clean Si(100)-p(2×2) surface with asymmetric dimers, surface Si atom (bonded to 3 Si, and to Cl of the adsorbate; 0.3 Å below the adsorbate-free surface's top heavy atom) beside reacted Si2Cl6 (split into Cl5Si2 (on Si) and Cl (on Si)), adsorption density 0.85 nm⁻² by r2SCAN on r2SCAN+rVV10 geometries (remark: other products may be lower) -> Bader charge of Si (ground state) 0.56 e, Bader charge of Si (with the core hole, counting its charge) -0.51 e